Simulation summary

crystal  symmetry  system  functional  remark  result
CaPtAuAl2  P4/nmm  (100) surface, 4.3 Å film  r²SCAN  -  E_surf 1.06 J/m²
BiSe2  C2/m  -  rMS-RPBEl  doubtful: it includes the strain energy of another functional's geometry  enthalpy of formation -0.18 eV per atom
PtPd₂Au  #12  (11-20) face, 4.2 Å thin film  HSE  -  computed energy band gap 0.00 eV
BaO₃  #41  -  HSE  -  enthalpy of formation -1.35 eV per atom
MgYAu2Zn2  P-3m1  (11-20) surface, 6.7 Å film  GGA-PBEsol  -  work function φ 4.21 eV
AgBiSF₂  #63  (1 0 0) face, 7.6 Å thin film  HSE  -  E_surf 0.15 J/m²
IrBiSb  P-1  neutral Ir-on-Sb antisite, 36-atom cell, from the pure elements  HSE  -  formation enthalpy 3.74 eV
Au₆AgIn₂  -  (100)-oriented film, thickness ≈ 9 Å, Cd substituted for the outermost In  HSE  -  work function φ 4.33 eV
Au5Cu3Sn8  P-3m1  neutral Sn-on-Au antisite (site 2 of 3), 48-atom cell  GGA-PBEsol  -  density of states N(E) averaged over approximately EF ± 0.4 eV 0.370 states/eV per atom
TaW₃S₅Se₃  #1  neutral antisite selenium on the sulfur sublattice (SeS) (site 2 of 5), 24 atoms per supercell  r2SCAN+D3(BJ)-ATM  -  density of states N(E) averaged over approximately EF ± 0.4 eV 0.209 states/eV per atom
ZrNb₃Ta₂Au₄  #38  -  PET-MAD-S 1.6 (machine-learned potential)  -  transverse elastic wave velocity in the polycrystal 1.956 km/s; elastic-constant Debye temperature TD 249.0 K
RbK₃Na₂As₂  #156  neutral antisite sodium on the potassium sublattice (NaK) (next to 4 As, 4 K and 3 Na), 32-atom supercell, referenced to the pure elements  LDA  doubtful: it includes the strain energy of another functional's geometry  formation enthalpy 0.23 eV
NaSO₂Br  #11  (0 1 0) face, 8.2 Å thin film  HSE  -  computed lowest direct band-gap energy E_dir 2.389 eV
BaIrIn₂  #63  -  r²SCAN  -  enthalpy of formation -0.50 eV per atom
Nb₅Te  #65  (0 1 0) face, 20.6 Å thin film  r2SCAN+SOC  -  work function φ 4.85 eV
VAlO₃  #11  -  GGA-PBEsol  not the ground state  maximum local spin moment 1.623 Bohr magnetons